Within r2SCAN+D3(BJ)-ATM, a Ge_Al center (6-fold site) in rhombohedral Al7Ti6 (R-3m) (substituted fraction x = 1/28) is found to have a density of electronic states g(E) within roughly 0.4 eV on either side of the Fermi level of 0.567 states/eV per atom.
Within HSE, an Ag_Pt center in rhombohedral PtMn3Nb2 (R-3m) (substituted fraction x = 1/4) (remark: doubtful: the cell isn't fully relaxed) is found to have a substitution energy E_sub of 2.78 eV.